First-principles data

When Sn substituting for Ga in Ti4GaGeN2 in P-6m2 (1 in 4) is calculated with rev-vdW-DF2 (remark: doubtful: it includes the strain energy of another functional's geometry), the ΔE_sub is 0.38 eV.
When a sulfur-on-arsenic substitution (next to 3 Ga and 1 In) in InGa2PAs2 in #8 (1 in 12) is calculated with r2SCAN meta-GGA (remark: doubtful), the ΔE_sub is 0.48 eV.
We ran HSE06 hybrid DFT on an arsenic-on-sulfur substitution (site 2 of 2) in Cu2HgSnS3Te in #8 (1 in 12) and found that its ΔE_sub is 1.41 eV.
When an arsenic-on-phosphorus substitution (3-fold site) in WNiP in #157 (1 in 9) is calculated with PET-OMat-S (machine-learned potential), the ΔE_sub is 1.42 eV.
We ran r2SCAN+SOC on a tin-on-indium substitution in La3In4Ge in #140 (1 in 16) and found that its ΔE_sub is -0.44 eV.
We ran DFT-LDA on Te substituting for Se (next to 1 Sn and 2 Zr) in ZrSnS2Se2 in C2/m (1 in 8) (remark: doubtful: it includes the strain energy of another functional's geometry) and found that its ΔE_sub is 0.57 eV.
When Zr substituting for Sc in Sc2AgSi2 in P4/mbm (1 in 12) is calculated with r2SCAN meta-GGA (remark: doubtful: it includes the strain energy of another functional's geometry), the ΔE_sub is -0.06 eV.
When a calcium-on-lanthanum substitution in LaPd2Sb2 in #67 (1 in 6) is calculated with r2SCAN meta-GGA, the ΔE_sub is 1.06 eV.
We ran MACE-MPA-0 (machine-learned potential) on a thallium-on-aluminum substitution (site 2 of 3) in Y2MnPt3Al4 in #21 (1 in 12) and found that its ΔE_sub is 2.00 eV.
When an arsenic-on-germanium substitution in Ta3GeN in #63 (1 in 6) is calculated with GGA-PBEsol, the ΔE_sub is 0.11 eV.
When Ca substituting for Co in Heusler MnCo2Si in Fm-3m (1 in 16) is calculated with GGA-PBEsol, the ΔE_sub is 4.09 eV.
We ran DFT-LDA on a niobium-on-titanium substitution (6-fold site) in Ti2Co in #227 (1 in 16) (remark: doubtful: it includes the strain energy of another functional's geometry) and found that its ΔE_sub is 0.60 eV.
We ran r2SCAN meta-GGA on a molybdenum-on-hafnium substitution in AlB2-type HfB2 in #191 (1 in 8) and found that its ΔE_sub is 2.39 eV.
We ran DFT-LDA on a calcium-on-sodium substitution in CsNaPH in #156 (1 in 9) (remark: doubtful: it includes the strain energy of another functional's geometry) and found that its ΔE_sub is 0.00 eV.
We ran GGA-PBEsol on a tin-on-gallium substitution (next to 8 Ga and 4 Hf) in Mg2HfGa5 in #12 (1 in 20) (remark: doubtful) and found that its ΔE_sub is 0.61 eV.
When a cadmium-on-rhodium substitution in CrRh3 in #221 (1 in 24) is calculated with PET-OMat-S (machine-learned potential), the ΔE_sub is 1.04 eV.